Calculated properties

Compound	Symmetry	System	Theory	Remark	Result
Ge	-	Li_i-Si_Ge complex, at the measured lattice, charge +1, atom: Si with 4 Ge at 2.41 to 2.45 Å and 1 Li at 2.86 Å, part of the defect	r²SCAN ΔSCF	such values missed their lab check; one k-point can split like atoms by about 0.3 eV; the frozen core may make Si's shifts 10 to 20% too large	Si 2p BE shift referenced to the silicon-on-germanium defect with charge 0 0.29 eV; initial-state term of ΔEB(Si 2p) (reference: Si on the Ge site, defect charge 0) 0.31 eV; final-state relaxation contribution to the Si 2p BE shift (reference: Si on the Ge sublattice at charge 0) -0.02 eV
amorphous oxide with a metal composition of In:Ga:Zn = 3:1:1	-	O atom (bonded to 3 In and 1 Ga; 3.73 Å from the defect) at an O vacancy (charge 0; the missing O was bonded to 2 In, 1 Ga and 1 Zn; nearest metals Ga at 1.4 Å, In at 2.0 Å, In at 2.2 Å, Zn at 2.6 Å and Ga at 3.2 Å)	LAK on r²SCAN geometries	such values missed their lab check; a learned potential made the glass; it may ionize in a larger cell	¹⁷O quadrupolar coupling constant C_Q -1.86 MHz
sapphire (Al2O3)	-	Ge_Al-C_Al complex, charge 0, atom: C with 3 O at 1.50 to 1.51 Å and 1 Al at 2.10 Å, part of the defect	r²SCAN ΔSCF	such values missed their lab check	initial-state term of ΔEB(C 1s) (reference: C on the Al site, defect charge +1) -4.34 eV
4H-SiC	P63mc, No. 186	K_C defect, hexagonal C position in the 4H lattice, charge q = +1, 2 unpaired e⁻	GGA-PBEsol	from a small supercell, whose images affect the defect strongly; sensitive to a small gap between the defect's levels	harmonic potassium–silicon stretch constant for the 4 closest silicon atoms 5.1 eV/Å²
reaction MoOCl4(g) + 3 SiH3CH3(g) → MoSi2(s) + SiCl4(g) + CO(g) + 6 H2(g) + 2 CH3(g)	-	-	optB88-vdW//rev-vdW-DF2	this method missed its lab check, putting depositions too far uphill	reaction energy without zero-point or thermal corrections 3.25 eV; reaction free energy at 200 °C with each gas at 1 bar -0.71 eV; reaction free energy at 300 °C with each gas at 1 bar -1.39 eV; reaction free energy at 400 °C with each gas at 1 bar -2.08 eV
reaction Rh(acac)(cod)* → Rh(cod)* + acac* on Rh(111) precovered with 10.2 Si per nm²	-	1.57 nm² cell, acac: acetylacetonate, cod: 1,5-cyclooctadiene	r²SCAN+rVV10//rev-vdW-DF2	the same calculation in rev-vdW-DF2 missed its lab check on clean surfaces' barriers; only an estimate, as no saddle converged; the slab's lower magnetic state isn't used	transition-state energy relative to the gas-phase reactant -3.97 eV
wurtzite GaN	P63mc	interstitial Ru, charge +1, spin 1/2, about Cs symmetry, nucleus: N with 4 Ga at 1.92 to 2.03 Å and 1 Ru at 2.50 Å, 2.5 Å from the atom with the most spin	PBEsol on HSE06 geometries	this charge is never the stable one	isotropic part of the nitrogen-14 hyperfine tensor 72.0 MHz; ¹⁴N anisotropic hyperfine constant b (A∥ = a + 2b) 5.68 MHz; net spin within the atom's Voronoi cell 0.135 electrons
gaseous Mg(EtCp)2	-	name: bis(ethylcyclopentadienyl)magnesium	binary-encounter-Bethe (BEB) theory on G0W0 levels//ωB97X-D3(BJ)	this method missed its lab check	maximum total electron-impact ionization cross section 38.8 Å²
N(CH3)3 adsorbed on Al/Cu-terminated θ-CuAl2 (101) slab	-	-	detailed balance with unit sticking on optB88-vdW//rev-vdW-DF2	the same calculation in rev-vdW-DF2 missed its lab check on binding energies	log₁₀ of the desorption rate coefficient in s⁻¹ at 200 °C 5.9; log₁₀ of the desorption rate coefficient in s⁻¹ at 300 °C 7.6; log₁₀ of the desorption rate coefficient in s⁻¹ at 400 °C 8.9
wurtzite-structure ZnO with 8.33% cation-site occupancy by scandium and 4.17% charge-compensating metal-site vacancies	-	zero pressure, one Zn42Sc4O48 SQS, single-domain state	GGA-PBEsol	not checked against measurements	C11 178 GPa; C12 111 GPa; C13 89 GPa; C33 120 GPa; C44 35 GPa
ZnSe	-	Ge_Zn defect, μ_tot(q = +2) = 0 μB, μ_tot(q = +1) = 1 μB	DD-r²SCAN + one-dimensional multiphonon theory with HSE06 coupling	other routes probably dominate; depends on where the coupling is taken; such values missed their lab check badly, and real capture can be far faster	σp(T = 300 K) for direct multiphonon capture of a hole at a defect of charge +1 4.9e-23 cm²
OH-terminated amorphous SiO2 (4.1 OH nm⁻²)	-	band of the antisymmetric C-H stretch of CH3 bonded to N (the higher in wavenumber of 2 such; one mode per cell) at the reacting site after the step O-H* + (O)2Hf(NEtMe)2* → (O)3Hf(NEtMe)* + HNEtMe (earlier: Hf(NEtMe)4 binds at O-H and loses NEtMe as HNEtMe, then the grafted group loses NEtMe as HNEtMe to another O-H), supercell cross-section 1.5 nm²	r²SCAN+rVV10	one small patch, and a learned potential made the glass; the product may have lower forms	avg. bond length (stretching bonds) 1.092 Å; Cartesian force constant of the bonded pair projected onto the bond axis 29.9 eV/Å²
reaction RhCl(CO)2* → RhCl(CO)* + CO* on Si-terminated MnP-type RhSi(011) (axes b < a < c) precovered with 12.6 H per nm²	-	cell cross-section 1.58 nm^2	r²SCAN+rVV10//rev-vdW-DF2	the same calculation in rev-vdW-DF2 missed its lab check on clean surfaces' barriers; the layer rearranges into a higher form than its reference, and a lower one may exist; it may split as it lands; the barrier may be too high, as the path starts above the reactants' lowest state; the saddle has no imaginary mode on a rigid slab	Ea from the adsorbed reactant 1.50 eV
Co_6 cluster on 1L-MoTe2	-	most stable cluster geometry obtained, surface reaction not included	HSE06+D3(BJ)//r²SCAN+rVV10	the same calculation in r2SCAN+rVV10 missed its lab check; an atom lies within the surface; includes the cost of raising sunken adatoms to the surface; a larger cell may hold a lower, longer shape; rests on an intact structure that is metastable against reacting with the surface; the flat form isn't level	−E_form per atom of the adsorbed cluster, relative to isolated adatoms (positive = stable) -0.42 eV
an O vacancy near the interface of amorphous La2O3 on amorphous SiO2	-	1.5 Å into the amorphous SiO2 from interface 2, at a site bonded to 1 La + 2 Si, Fermi level at the VBM of amorphous La2O3, against O2 molecules	HISS	one site in one model; includes a wider rearrangement of the stack; not converged with the cell's size; not checked against measurements	E_f (q = +2) -0.58 eV; E_f (q = +1) 2.24 eV; E_f (q = 0) 5.42 eV
Al3YN4	Cm, No. 8	Pd_Y defect, alloy with ordered site occupancies	r²SCAN with HSE06 band edges	less sure for a partly filled d or f shell; a charge may not be stable; an unsure finite-size correction; the host's gap may be too narrow	(2−/3−) thermodynamic transition level above the valence band edge 3.69 eV; (2−/3−) thermodynamic transition level below the conduction band edge 0.02 eV